[DFT (PBEsol)] MnPdTe2 (P-3m1), (10-10) surface, 3.6 Å film: E_surf = 0.52 J/m^2
[DFT (PBE)] tetragonal LiFeP (P4/nmm, #129), (100) facet, slab thickness = 5.5 Å (remark: doubtful): E_surf = 1.65 J/m^2
[DFT (PBE)] TiCu (P4/mmm), (110) surface, 3.7 Å film (remark: doubtful: it includes the strain energy of another functional's geometry): E_surf = 1.61 J/m^2
[SevenNet-0 (machine-learned potential)] rhombohedral MgZn₄S₅ (R3m, #160), (112̄0) facet, slab thickness = 5.8 Å: E_surf = 0.50 J/m^2